Compound & Symmetry & Theory & Remark & Result & experiment \\
\hline
Mg$_{2}$Ru$_{3}$O$_{8}$ & C2/m, #12 & r²SCAN & - & volume 11.0 Å³ per atom & - \\
Ga2Se5 & C2/c & r²SCAN & - & electron mass in the lightest direction 0.24 mₑ; electron mass in the heaviest direction 6.62 mₑ; electrons' distance to the next band at their edge 0.01 eV; electrons' least distance to the next band, among the states near their edge 0.00 eV; distance from the electrons' edge to the other spin's 0.00 eV; hole mass in the lightest direction 0.58 mₑ & - \\
Bi$_{4}$MgTe$_{7}$(10$\bar{1}$3) slab & P$\bar{3}$m1, #164 & r2SCAN+rVV10 & - & surface energy 0.45 J/m² & - \\
ZnIn$_{2}$SnP$_{4}$ & I$\bar{4}$2m, #121 & r2SCAN+rVV10 & - & density 4.67 g/cm³; energy above competing phases 7 meV/atom; cohesive energy 3.38 eV/atom & - \\
Ba3Cd2Sb4 & C2/m & r²SCAN & - & net moment 0.00 μB per atom & - \\
NaReO$_{4}$ & I4$_{1}$/a, #88 & HSE & - & calculated least direct gap 5.41 eV; calculated band gap with spin-orbit coupling 5.36 eV; density 5.22 g/cm³; energy above competing phases 13 meV/atom & density 5.39 g/cm³ (298 K) \\
pyrite-type ZnSe2 & Pa-3 & r²SCAN & - & density 5.91 g/cm³; energy above competing phases 135 meV/atom; cohesive energy 2.61 eV/atom & - \\
Tl$_{2}$SnTeSe$_{4}$(101) slab & I4/mcm, #140 & r2SCAN+rVV10 & perhaps lowered by a distortion & surface energy 0.44 J/m² & - \\